Calculated properties

| Crystal | Space group | System | Functional | Result |
|---|---|---|---|---|
| cubic NbN (niobium nitride) | Fm-3m, cubic | - | DFT (PBE) | density of states within about 0.2 eV of the Fermi level 0.457 states/eV per atom; mean Fermi velocity 8.637 10⁵ m/s |
| rhombohedral ordered Mg0.25Zn0.75O | R3m, rhombohedral | ε_biax = -1% in the (10-10) plane | PET-OMAD-S (machine-learned potential) | volume 11.7 Å³/atom |
| Li3AlGa2S6 (lithium aluminum gallium sulfide) | - | nanosheet | DFT (PBEsol) | ionization energy 7.00 eV |
| Bi3SbS3Te3 | - | nanosheet, biaxially strained in plane by +2% | MACE-MPA-0 (machine-learned potential) | energy relative to the unstrained cell 5.057 meV/atom; mean in-plane stress, positive in tension 1.237 N/m |